First-principles data

According to r2SCAN, Ga₂Al₂NAs₃ in P3m1 has a ρ of 4.626 g/cc, an average nearest-neighbor distance of 2.234 Å, an a of 3.801 Å, a c-axis lattice parameter of 12.40 Å and a mean N-site bond distance (CN = 4) of 2.142 Å. At the PBEsol level, Fe₃Co₃Pd₂ in P4mm shows a N(E) within ~0.2 eV of E_F of 0.685 states/eV per atom, a spin polarization near E_F of -54.95 % and a maximum local spin moment of 2.852 Bohr magnetons. At the PBEsol level, Ti5Hf in Amm2 shows an atomic volume of 17.5 A^3/atom. According to LDA, YZr₂N₃ in I4/mmm (remark: doubtful: it includes the strain energy of another functional's geometry) has a ΔH_f of -2.13 eV atom⁻¹.